Calculated properties

transition-state theory on ωB97M-V//r2SCAN+rVV10 run on a-SiO₂ with a surface OH coverage of 4.1 per nm², reaction O-H* + SiH(NMe2)3 → O-SiH(NMe2)2* + HNMe2 (SiH(NMe2)3 = tris(dimethylamino)silane) at a full inhibitor layer of (dimethylamino)trimethylsilane (bound by SiMe3(NMe2) + H* → SiC3H9* + C2H7N; 2.8 per nm²), A = 1.45 nm², P = 10 Pa (remark: not checked against measurements; a higher saddle may lie on the way; an unconfirmed saddle; one patch of a glass that a learned potential made; the by-product is still bonded; the slab has a lower form; with estimated vibrations) finished: log10 of the net rate per site in s⁻¹ at 150 °C, for this reaction in the absence of competing ones = -20.1, log10 of the net rate per site in s⁻¹ at 250 °C, for this reaction in the absence of competing ones = -16.9, log10 of the net rate per site in s⁻¹ at 350 °C, for this reaction in the absence of competing ones = -14.7